Simulation summary

When a 2-atom Co cluster on monolayer MoTe2 (lowest form found, unreacted with the surface) is calculated with r2SCAN+rVV10 (remark: this method missed its lab check; an atom lies within the surface; includes the cost of raising sunken adatoms to the surface; a much lower form may have been missed; rests on an intact structure that is metastable against reacting with the surface; the flat form isn't level), the binding energy per atom against isolated adatoms (positive if bound) is -0.39 eV and the energy to detach one atom as an isolated adatom is -0.79 eV. When an O atom (bonded to 4 In; 2.99 Å from the defect) at interstitial H (charge -1; as H on metal; nearest metals Ga at 1.6 Å, In at 2.1 Å, In at 2.6 Å, In at 3.2 Å and In at 3.5 Å) in In-Ga-O in the amorphous phase (In:Ga at. ratio 2:1) is calculated with LAK on r2SCAN geometries (remark: such values missed their lab check; a learned potential made the glass; usually not the lowest form at this charge), the quadrupole coupling C_Q of ¹⁷O is -2.10 MHz. We ran LAK ΔSCF on r2SCAN geometries on a Ga atom (neighbours O at 1.84, 1.84, 1.89, 2.00 and 2.11 Å; nearest metal Ga at 2.96 Å) in glassy Ga2O3 (defect-free, melt-quenched sample 7) (remark: not checked against measurements; a learned potential made the glass) and found that its core-level Ga 2p binding-energy shift (relative to its element's mean in the defect-free film) is 0.05 eV. We ran HSE06-D3(BJ)//r2SCAN+rVV10 with a CCSD(T) cluster correction on the etch step (*N)2(*NH)Si(OH) + HCOOH(g) → (*N)(*NH)Si(OCHO)(OH) + *NH (HCOOH breaking the Si-N back bond (to *N)) on (0001) face of beta-Si3N4 carrying 6.0 NH2 and 6.0 NH groups per square nanometer (cell area 1.50 nm²) (remark: r2SCAN+rVV10 missed its lab check on barriers; a higher saddle may lie on the way) and found that its reverse barrier is 0.21 eV. We ran r2SCAN+rVV10 on a surface Cu atom (bonded to 8 Cu, and to N of the adsorbate; 0.1 Å above the adsorbate-free surface's top heavy atom; one of 2 alike) beside the adsorbed product of the step NH3 → NH2* + H* (NH3 dissociates at a bond to H) on Cu(100) (clean surface) (at a coverage of 0.99/nm²) (remark: the product may have lower forms) and found that its shortest bond length Cu-Cu is 2.49 Å, its longest bond length Cu-Cu is 2.62 Å and its bond length Cu-N (to the adsorbate) is 1.95 Å. We ran optB88-vdW//rev-vdW-DF2 on CH3OH* → CH3O* + H* on Mo(321) precovered with 1.2 C6H6/nm² (supercell area of 1.67 nm²) (remark: the same calculation in rev-vdW-DF2 missed its lab check on clean surfaces' barriers) and found that its activation barrier from the adsorbed reactant is 0.35 eV and its reverse activation barrier from the separately adsorbed products is 2.20 eV. We ran PBEsol on HSE06 geometries on N on O's site next to interstitial Cu in α-Al2O3 (space group R-3c) (charge +1, spin 1/2, about C1 symmetry, nucleus: Al with 5 O at 1.83 to 2.12 Å and 1 N at 1.88 Å, 2.8 Å from the atom with the most spin) (remark: the isotropic part lacks core polarization) and found that its isotropic ²⁷Al hyperfine coupling a is -6.97 MHz and its axial ²⁷Al hyperfine coupling b (A∥ = a + 2b) is 0.47 MHz. When an intermediate of the gas-phase ligand exchange AlH(C2H5)2 + AlH3 → AlH2(C2H5) + AlH2(C2H5) (S = 0, new bonds formed and old bonds not yet broken) is calculated with ωB97X-D3(BJ), the Al-C distance (bond that the reaction breaks) is 2.15 Å, the Al-C Mayer bond order (bond that the reaction breaks) is 0.55, the Al-H distance (bond that the reaction breaks) is 1.72 Å, the Al-H Mayer bond order (bond that the reaction breaks) is 0.48, the Al-H distance (bond that the reaction forms) is 1.74 Å and the Al-H Mayer bond order (bond that the reaction forms) is 0.45. When the P_Si defect in zircon-type ZrSiO4 (total magnetization (μB): 0 for q = +1, 1 for q = 0) is calculated with DD-r2SCAN (remark: one charge is never the lowest (negative U); such values missed their lab check), the relaxation energy (charge +1, from the geometry of charge 0) is 0.94 eV, the Huang Rhys factor (charge +1, from the geometry of charge 0) is 15, the effective phonon energy (charge +1, along the +1/0 configuration coordinate) is 55 meV, the effective phonon energy (charge 0, along the +1/0 configuration coordinate) is 53 meV and the emission width at 0 K (hole capture at charge 0) is 0.59 eV. When a surface Al atom (bonded to 9 Al, and to N of the adsorbate; 0.1 Å above the adsorbate-free surface's top heavy atom; one of 2 alike) beside the adsorbed product of the step NH3 → NH2* + H* (NH3 dissociates at a bond to H) on Al(111) (clean surface) (at a coverage of 0.91/nm²) is calculated with r2SCAN on r2SCAN+rVV10 geometries (remark: the product may have lower forms), the Bader charge of Al (ground state) is 0.62 e and the Bader charge of Al (with the core hole, counting its charge) is -0.61 e. When interfacial W in the coincidence cell of Cu(111) on Ta-terminated trigonal Ta2N(0001) (on the most open Cu position, 1 solute per 0.72 nm², 13:9 surface-cell ratio, 13.9° in-plane rotation, Ta2N under -1.2% and -1.2% strain) is calculated with r2SCAN (remark: not checked against measurements; an idealized interface, with no sites tried inside the Ta2N), the segregation energy from a substitutional site in bulk Cu (negative if bound) is -1.06 eV. We ran r2SCAN+rVV10 on a vacuum-separated ZrO2 (010) slab containing 6 cation planes and constructed from the nonpolar orthorhombic structure (space group Pbcn) (top and bottom surfaces each with 1 H2O added per 26 Å², Miller indices of the 5.0 × 5.6 × 5.2 Å cell) (remark: this method missed its lab check; the Pbcn crystal isn't quite a minimum; it may have no barrier to the lower form; only metastable) and found that its surface energy (mean of both faces, relative to the crystal and free H2O at 0 K) is 0.74 J/m2. When the Nb_Co defect in fcc Co is calculated with PBEsol (remark: the same calculation in RPBE missed its lab check), the relaxation volume is 5.0 Å³, the slope of the formation energy with tensile biaxial strain in the (111) plane is -109 meV/% and the slope of the formation energy with tensile strain under uniaxial stress along [100] is -20 meV/%. We ran harmonic transition-state theory on r2SCAN+rVV10//rev-vdW-DF2 on Mo(N(CH3)2)3* → Mo(N(CH3)2)2* + N(CH3)2* on the Si-terminated Mo5Si3(110) surface (remark: the same calculation in rev-vdW-DF2 missed its lab check on barriers) and found that its log10 of the forward rate constant in s⁻¹ (200 °C) is 11.8, its log10 of the forward rate constant in s⁻¹ (300 °C) is 11.9, its log10 of the forward rate constant in s⁻¹ (400 °C) is 12.0 and its log10 of the backward rate constant in s⁻¹ (300 °C, per site at unit coverages) is 0.6. We ran r2SCAN+rVV10//rev-vdW-DF2 on CH2C on Al-terminated ZrAl3(110) with the ZrAl₃-type (D0₂₃) structure (remark: the same calculation in rev-vdW-DF2 missed its lab check) and found that its formation energy (against CH4(g) and H2(g)) is 2.55 eV. We ran r2SCAN on extra Ga atom at an interstitial site near the amorphous Al2O3/amorphous InGa3Zn2O8 interface (5.2 Å from interface 2 in a-Al2O3, bonded to 4 O for q = +3 and to 1 O for q = +1) (remark: one site in one model; one charge is only metastable; the same calculation in HSE06 missed its lab check) and found that its transition level above valence band of amorphous InGa3Zn2O8 (+3/+2) is 2.62 eV, its transition level above valence band of amorphous InGa3Zn2O8 (+3/+1) is 2.40 eV and its transition level above valence band of amorphous InGa3Zn2O8 (+2/+1) is 2.19 eV.